- reaction NbH3Cp2(g) + 2 SiH3N(CH3)2(g) → NbSi2(s) + 2 CpH(g) + 2 CH3NCH2(g) + 9/2 H2(g): CCSD(T) with measured sublimation enthalpies and rev-vdW-DF2's formation energy of the solid reaction enthalpy ΔH at T = 298 K 1.70 eV
- reaction Ru(tmm)(CO)3(g) + 4 H2O(g) → Ru(s) + 7 CO(g) + 7 H2(g), tmm: trimethylenemethane: ωB97M-V with measured sublimation enthalpies (remark: this method missed its lab check) reaction enthalpy ΔH at T = 298 K 5.70 eV
- reaction 2 WOF4(g) + 3/4 Si2H6(g) → W(s) + WO2F2(g) + 3/2 SiF4(g) + 9/4 H2(g): ωB97M(2) with measured sublimation enthalpies (remark: the same calculation in ωB97M-V missed its lab check) reaction enthalpy ΔH at T = 298 K -5.15 eV
- the reaction Ti(C6H6)2(g) + 18 H2(g) → Ti(s) + 12 CH4(g): ωB97M-V with measured sublimation enthalpies (remark: this method missed its lab check) reaction enthalpy ΔH at T = 298 K -12.42 eV
- the reaction Ir(hfac)(CO)2(g) + 15/2 H2O2(g) → Ir(s) + 7 CO2(g) + 5 H2O(g) + 6 HF(g), hfac: hexafluoroacetylacetonate: ωB97M(2) with measured sublimation enthalpies (remark: the same calculation in ωB97M-V missed its lab check) reaction enthalpy ΔH at T = 298 K -27.40 eV
- the reaction NiCp(NO)(g) + 2 SiH3N(CH3)2(g) → NiSi2(s) + 2 CH3NCH2(g) + 3/2 C2H2(g) + HCN(g) + CO(g) + 9/2 H2(g): ωB97M-V with measured sublimation enthalpies and rev-vdW-DF2's formation energy of the solid (remark: this method missed its lab check) reaction enthalpy ΔH at T = 298 K 2.59 eV
- the reaction 5 TiCpCl3(g) + 27/2 Si2Cl6(g) + 5/2 H2(g) → Ti5Si3(s) + 24 SiCl4(g) + 5 CpH(g): ωB97M-V with measured sublimation enthalpies and rev-vdW-DF2's formation energy of the solid (remark: this method missed its lab check) reaction enthalpy ΔH at T = 298 K -0.79 eV
- reaction 2 Ni(EtCp)2(g) + SiH2I2(g) → Ni2Si(s) + 4 cyclo[C(CHCH3)CHCHCHCH](g) + 3 H2(g) + I2(g): ωB97M(2) with measured sublimation enthalpies and rev-vdW-DF2's formation energy of the solid (remark: the same calculation in ωB97M-V missed its lab check) reaction enthalpy ΔH at T = 298 K 4.65 eV